{"formula": "beta-Ga₂Se₃", "sg": "#9", "case": "(010)-oriented surface", "xc": "r²SCAN+rVV10", "semilocal electron affinity χ = E_vac − EC [eV]": 3.98, "semilocal ionization energy [eV]": 5.61}
{"formula": "Ge11 N16 Zr1", "sg": "#6", "case": "(010)-oriented surface", "xc": "r²SCAN", "specific surface energy [J/m²]": 2.2}
{"formula": "Bi1 Ga2 Se4", "sg": "#126", "case": "(100)-oriented surface", "xc": "r²SCAN", "valence band maximum below the vacuum level [eV]": 6.2}
{"formula": "B12 Hf1 Nb8", "sg": "#71", "xc": "r²SCAN", "volume [Å3/atom]": 11}
{"formula": "Cl1 I2 La2", "sg": "#166", "case": "(0001)-oriented surface", "xc": "r²SCAN+rVV10", "specific surface energy [J/m²]": 0.1}
{"formula": "Ti₃SiC₂ MAX phase", "xc": "PBEsol", "magnetic moment [μ_B/atom]": 0.0}
{"formula": "Hg1 N3", "sg": "#14", "xc": "HSE06", "calculated energy gap [eV]": 3.1}
{"formula": "Bi2 S2 Se1", "sg": "#62", "xc": "HSE06", "calculated energy gap [eV]": 1.8}
{"formula": "Ge1 Ni1 O4 Zn1", "sg": "#91", "case": "(001)-oriented surface", "xc": "the study of adsorption in HSE06 (starting from r²SCAN's structures)", "E_ads of OH (HSE06) [eV]": 1.03}
{"formula": "Co1 Nb4 Si1", "sg": "#124", "case": "(310)-oriented surface, no spin", "xc": "r²SCAN", "electron work function [eV]": 4.1}
{"formula": "B1 Hf4 N3", "sg": "#221", "xc": "r²SCAN", "enthalpy of formation [eV per atom]": -1.7}
{"formula": "Ni4 Si1 Sn3", "sg": "#11", "case": "(101)-oriented surface, no spin", "xc": "r²SCAN", "electron work function [eV]": 4.4}
{"formula": "Co1 Ir1", "sg": "#51", "case": "(011)-oriented surface", "xc": "r²SCAN", "electron work function [eV]": 5.1}
{"formula": "Co1 Fe2", "sg": "#139", "case": "(101)-oriented surface", "xc": "r²SCAN", "electron work function [eV]": 4.0}
{"formula": "Co1 Cu1", "sg": "#166", "xc": "r²SCAN", "modulus of rigidity [GPa]": 75, "Young's modulus [GPa]": 198}
{"formula": "Al2 Au1 Cu1 O4", "sg": "#187", "case": "(10-10)-oriented surface", "xc": "r²SCAN", "specific surface energy [J/m²]": 1.1}
{"formula": "Au3 Ca7", "sg": "#61", "xc": "r²SCAN", "enthalpy of formation [eV per atom]": -0.6}
{"formula": "AuI3", "sg": "P21/c", "xc": "r²SCAN+rVV10", "volume [Å3/atom]": 38}
{"formula": "Cu2ZnGeTe2S2", "sg": "C2", "case": "(100) surface", "xc": "r²SCAN", "remark": "may be polar", "specific surface energy [J/m²]": 0.7}
{"formula": "B1 N1 Ti2", "sg": "#63", "case": "neutral N vacancy defect (Vac_N)", "xc": "r²SCAN", "change in total supercell magnetisation on introducing a vacancy [μ_B]": 0.00}
{"formula": "Nb36Ga17C18As", "sg": "P-6m2", "xc": "r²SCAN", "enthalpy of formation [eV per atom]": -0.6}
{"formula": "Rb2TeCl4", "sg": "P4/mmm", "xc": "r²SCAN+rVV10", "calculated density [g cm⁻³]": 3.11, "formation energy ΔEcp relative to the most competing phases [meV atom⁻¹]": 55, "cohesive energy Ec [eV per atom]": 2.92}
{"formula": "BiInTe", "sg": "Pnma", "xc": "HSE06", "calculated direct band gap [eV]": 0.94, "calculated band gap with SOC [eV]": 0.35}
{"formula": "BaSn2O3", "sg": "C2/c", "xc": "HSE06+D3", "volume [Å3/atom]": 20}
{"formula": "Ba1 O3 Si1", "sg": "#166", "experiment": "Ba1 O3 Si1 (P212121): refractive index 1.67", "xc": "r²SCAN, of the electrons alone, at long wavelengths", "index of refraction (n)": 1.914, "Δn": 0.021}
{"formula": "thortveitite-type Cd2As2O7", "sg": "C2/m", "case": "(110) surface", "xc": "r²SCAN", "valence band maximum below the vacuum level [eV]": 7.5}
{"formula": "Sc5Te4Se", "sg": "C2/m", "case": "(001) surface", "xc": "r²SCAN", "specific surface energy [J/m²]": 0.6}
{"formula": "Bi4 Cs1 K4", "sg": "#12", "case": "(101)-oriented surface", "xc": "r²SCAN+rVV10", "specific surface energy [J/m²]": 0.3}
{"formula": "Co3O4", "sg": "Fd-3m", "experiment": "formation enthalpy -866.7 kJ/mol (298 K)", "xc": "r²SCAN", "enthalpy of formation [eV per atom]": -1.4}
{"formula": "Bi1 Ni1 O1 Y1", "sg": "#129", "case": "(102)-oriented surface, slab: large", "xc": "RPBE", "DFT (RPBE) adsorption energy for S* [eV]": -1.983}
{"formula": "N1 Ti3 Zr1", "sg": "#8", "xc": "r²SCAN", "enthalpy of formation [eV per atom]": -0.8}
{"formula": "Cu3 Ga1 Te4", "sg": "#31", "xc": "r²SCAN+rVV10", "calculated density [g cm⁻³]": 6.25, "formation energy ΔEcp relative to the most competing phases [meV atom⁻¹]": 18, "cohesive energy Ec [eV per atom]": 3.36, "density of states at the Fermi level [per eV per atom]": 0.55}